Computed values

According to HSE06, GeHfO5Sr (C2/c) has a formation energy of -2.87 eV per atom.

According to HSE06, HfNaPS (R3m) has a formation energy of -1.32 eV per atom.

According to r²SCAN+rVV10, perovskite lanthanum yttrium oxide has a formation energy of -3.82 eV per atom.

At the r²SCAN+rVV10 level, O7Se2Tl4 (Cm) shows a formation energy of -0.93 eV per atom.

According to r2SCAN, Be5Sc6Si7 (P-62m) (nonmagnetic calculation) has a formation energy of -0.63 eV per atom.

According to r²SCAN+rVV10, Br2CTa2 (R-3m) has a formation energy of -0.65 eV per atom.

At the r2SCAN level, CaHf2O6Sr (P2_1/m) shows a formation energy of -3.64 eV per atom.

At the r2SCAN level, F3KOTc (Cmcm) shows a formation energy of -2.46 eV per atom.

At the r2SCAN level, Mo2N4Sc (Pnnm) shows a formation energy of -1.02 eV per atom.

At the PBEsol level, La3Sc4Th4 (I4/mmm) shows a formation energy of 0.05 eV per atom.

At the r²SCAN+U level, Cs2FeO4Ti (Cmc2_1) shows a formation energy of -2.33 eV per atom.

At the r2SCAN level, Cs2O9Sr2U2 (P-3m1) shows a formation energy of -3.07 eV per atom.